wurtzite ZnO with Li on 8.33% of the cation sites and compensating vacancies on 4.17% of the O sites, stress-free, one quasi-random Zn44Li4O46 cell, single domain by r2SCAN+rVV10 (remark: not checked against measurements) -> piezoelectric constant e33 1.31 C/m², piezoelectric constant e31 -0.57 C/m², piezoelectric constant e15 -0.47 C/m², piezoelectric constant e31,f of a clamped film -1.26 C/m²
(Li, Sc)-codoped w-ZnO with Li on 16.7% and Sc on 16.7% of cation sites, cell and ions relaxed to zero stress, one Zn$_{32}$Li$_8$Sc$_8$O$_{48}$ SQS cell, single ferroelectric domain by DFT (r2SCAN) (remark: not checked against measurements) -> piezoelectric constant e33 2.28 C/m², piezoelectric constant e31 -0.54 C/m², piezoelectric constant e15 -0.39 C/m², piezoelectric constant e31,f of a clamped film -2.25 C/m²
wurtzite Al0.75Sc0.25N with B on 8.33% of the cation sites, (0001) film at -3% biaxial strain, one quasi-random Al32Sc12B4N48 cell, single domain by DFT (r2SCAN) (remark: not checked against measurements) -> piezoelectric constant e33 1.40 C/m², piezoelectric constant e31 -0.67 C/m², piezoelectric constant e15 -0.53 C/m², piezoelectric constant e31,f of a clamped film -1.23 C/m²
polar orthorhombic ZrO$_2$ with Ge substituting for 6.25% of the cations, Zr$_{30}$Ge$_2$O$_{64}$ SQS (one configuration), (001) film, in-plane strain -3% biaxial, single domain, long axis labelled 1, polarization axis labelled 3 with its sense taken from the fluorite parent by DFT-PBEsol (remark: not checked against measurements) -> piezoelectric constant e33 -0.83 C/m², piezoelectric constant e31 -1.02 C/m², piezoelectric constant e32 -2.41 C/m², piezoelectric constant e15 -0.05 C/m², piezoelectric constant e24 0.99 C/m²
Zn/O co-substituted wurtzite AlN (8.33% of cation sites Zn, 8.33% of anion sites O), cell and ions relaxed to zero stress, one Al$_{44}$Zn$_4$N$_{44}$O$_4$ SQS cell, single ferroelectric domain by hybrid DFT (HSE06) (remark: not checked against measurements) -> piezoelectric constant e33 1.47 C/m², piezoelectric constant e31 -0.55 C/m², piezoelectric constant e15 -0.32 C/m², piezoelectric constant e31,f of a clamped film -0.99 C/m²
polar orthorhombic (Pca21) HfO2 with Sc on 12.5% of the cation sites and compensating vacancies on 3.12% of the O sites, (001) film at +2% biaxial strain, one quasi-random Hf28Sc4O62 cell, single domain, axis 1 the long one and 3 along the polarization as counted from fluorite by DFT (r2SCAN) (remark: not checked against measurements) -> piezoelectric constant e33 -1.53 C/m², piezoelectric constant e31 -2.97 C/m², piezoelectric constant e32 -1.65 C/m², piezoelectric constant e15 -0.35 C/m², piezoelectric constant e24 0.43 C/m²
polar orthorhombic (Pca21) Hf$_{0.5}$Zr$_{0.5}$O$_2$ with Nd on 12.5% of the cation sites and compensating vacancies on 3.12% of the O sites, fully relaxed (zero stress), one Hf$_{14}$Zr$_{14}$Nd$_4$O$_{62}$ SQS realization, single ferroelectric domain, Voigt axes 1 ∥ long lattice vector and 3 ∥ P counted from fluorite by DFT (LDA) (remark: not checked against measurements) -> piezoelectric constant e33 -1.19 C/m², piezoelectric constant e31 -0.12 C/m², piezoelectric constant e32 -1.12 C/m², piezoelectric constant e15 0.23 C/m², piezoelectric constant e24 0.86 C/m²
wurtzite-structure AlN with an overall cation-site La fraction of 8.33% and the dopants placed only in every other basal plane, monodomain state, Al$_{44}$La$_4$N$_{48}$ cell at its equilibrium lattice parameters by r2SCAN+rVV10 (remark: not checked against measurements) -> piezoelectric constant e33 1.27 C/m², piezoelectric constant e31 -0.54 C/m², piezoelectric constant e15 -0.49 C/m², piezoelectric constant e31,f of a clamped film -0.90 C/m²
polar orthorhombic (Pca21) ZrO$_2$ with Y on 6.25% of the cation sites and compensating vacancies on 1.56% of the O sites, Zr$_{30}$Y$_2$O$_{63}$ SQS (one configuration), (111) film, in-plane strain -2% biaxial, single domain, long axis labelled 1, polarization axis labelled 3 with its sense taken from the fluorite parent by DFT (r2SCAN) (remark: not checked against measurements) -> piezoelectric constant e33 -1.71 C/m², piezoelectric constant e31 -0.91 C/m², piezoelectric constant e32 -1.89 C/m², piezoelectric constant e15 -0.10 C/m², piezoelectric constant e24 0.80 C/m²
(Li, Sc)-codoped w-ZnO with Li on 25% and Sc on 25% of cation sites, cell and ions relaxed to zero stress, one Zn$_{24}$Li$_{12}$Sc$_{12}$O$_{48}$ SQS cell, single ferroelectric domain by hybrid DFT (HSE06) (remark: not checked against measurements) -> piezoelectric constant e33 2.61 C/m², piezoelectric constant e31 -0.42 C/m², piezoelectric constant e15 -0.23 C/m², piezoelectric constant e31,f of a clamped film -2.74 C/m²
wurtzite Al0.75Sc0.25N with Zn on 12.5% of the cation sites and compensating vacancies on 4.17% of the N sites, stress-free, one quasi-random Al30Sc12Zn6N46 cell, single domain by DFT (LDA) (remark: not checked against measurements) -> piezoelectric constant e33 2.70 C/m², piezoelectric constant e31 -0.61 C/m², piezoelectric constant e15 -0.26 C/m², piezoelectric constant e31,f of a clamped film -2.40 C/m²
(Mg, Hf)-codoped w-AlN with Mg on 8.33% and Hf on 8.33% of cation sites, (0001) thin film under -1% biaxial strain, one quasirandom Al$_{40}$Mg$_4$Hf$_4$N$_{48}$ supercell, monodomain state by r2SCAN+rVV10 (remark: not checked against measurements) -> piezoelectric constant e33 1.68 C/m², piezoelectric constant e31 -0.71 C/m², piezoelectric constant e15 -0.38 C/m², piezoelectric constant e31,f of a clamped film -1.31 C/m²
polar o-phase of HfO$_2$ (Pca2₁), single-domain (011) epitaxial film at +3% in-plane biaxial strain, 1 ∥ long axis, 3 ∥ polarization defined relative to the fluorite phase by DFT-PBEsol (remark: not checked against measurements) -> piezoelectric constant e33 -2.04 C/m², piezoelectric constant e31 -4.10 C/m², piezoelectric constant e32 -2.17 C/m², piezoelectric constant e15 -0.76 C/m², piezoelectric constant e24 0.52 C/m²
wurtzite GaN with Mg on 25% of the cation sites and Sn on 25% of the cation sites, stress-free, one quasi-random Ga24Mg12Sn12N48 cell, single domain by DFT (r2SCAN) (remark: not checked against measurements) -> piezoelectric constant e33 1.14 C/m², piezoelectric constant e31 -0.50 C/m², piezoelectric constant e15 -0.33 C/m², piezoelectric constant e31,f of a clamped film -0.85 C/m²
polar orthorhombic (Pca21) ZrO2 with La on 6.25% of the cation sites and W on 3.12% of the cation sites, stress-free, one quasi-random Zr29La2WO64 cell, single domain, axis 1 the long one and 3 along the polarization as counted from fluorite by DFT (LDA) (remark: not checked against measurements) -> piezoelectric constant e33 -2.00 C/m², piezoelectric constant e31 -1.46 C/m², piezoelectric constant e32 -1.67 C/m², piezoelectric constant e15 -0.18 C/m², piezoelectric constant e24 0.80 C/m²
polar Pca2₁ phase of HfO$_2$ with 12.5 cat.% Lu and 12.5 cat.% Ta, fully relaxed (zero stress), one Hf$_{24}$Lu$_4$Ta$_4$O$_{64}$ SQS realization, single ferroelectric domain, Voigt axes 1 ∥ long lattice vector and 3 ∥ P counted from fluorite by hybrid DFT (HSE06) (remark: not checked against measurements) -> piezoelectric constant e33 -1.36 C/m², piezoelectric constant e31 -2.18 C/m², piezoelectric constant e32 -1.48 C/m², piezoelectric constant e15 -0.36 C/m², piezoelectric constant e24 0.58 C/m²